Task: estimate the r2SCAN result for an O atom (bonded to 1 In, 1 Ga and 2 Zn at 1.84 to 2.27 Å) in a-InGaZnO (In:Ga:Zn = 4:2:3) (melt-quench model no. 5, without defects) (remark: such values missed their lab check; a learned potential made the glass).
Answer: ¹⁷O quadrupolar coupling constant C_Q -4.53 MHz and EFG tensor asymmetry 0.53

Q: What does HSE06 on r²SCAN geometries give for an O atom (neighbours Zn at 2.01 Å (which has 5 O), In at 2.08 Å (5 O), In at 2.16 Å (5 O), Ga at 2.16 Å (4 O); 2.57 Å from the defect) at an O vacancy holding one H (charge +1; as H on metal; the missing O was bonded to 1 In, 2 Ga and 1 Zn; nearest metals Ga at 1.9 Å, Zn at 2.1 Å, In at 2.3 Å, Ga at 2.5 Å and Ga at 2.9 Å) in InGaZnO4 in the amorphous phase (remark: such values missed their lab check; a learned potential made the glass)?
A: The ¹⁷O quadrupolar coupling constant C_Q is -2.07 MHz and the EFG tensor asymmetry is 0.06.

Task: estimate the r2SCAN result for an O atom (bonded to 3 In and 1 Zn; 2.29 Å from the defect) at interstitial H (charge +1; as a hydroxyl; nearest metals Zn at 2.3 Å, Zn at 2.5 Å, Zn at 2.5 Å, In at 2.6 Å and Ga at 2.7 Å) in a-InGaZnO (In:Ga:Zn = 1:1:4) (remark: such values missed their lab check; a learned potential made the glass).
Answer: ¹⁷O quadrupolar coupling constant C_Q -2.32 MHz and EFG tensor asymmetry 0.27

Task: estimate the HSE06 on r²SCAN geometries result for an O atom (bonded to 1 In, 1 Ga and 1 Zn; 2.83 Å from the defect) at an O vacancy (charge +2; the missing O was bonded to 2 In, 1 Ga and 1 Zn; nearest metals In at 2.4 Å, In at 2.5 Å, Zn at 2.6 Å, Ga at 2.8 Å and Zn at 2.9 Å) in a-InGaZnO (In:Ga:Zn = 2:1:3) (remark: such values missed their lab check; a learned potential made the glass).
Answer: ¹⁷O quadrupolar coupling constant C_Q 4.97 MHz